Simulation summary

Crystal & Case & Functional & Average distance between the defect S and its 3 neighbouring Si atoms in a supercell of 64 lattice sites sampled at a single k-point [Å] \\
\hline
silicon (Si) & substitutional Te dopant adjacent to a substitutional S dopant, defect charge +1, pseudo-C_3v configuration & HSE06 at r²SCAN's lattice & 2.292 \\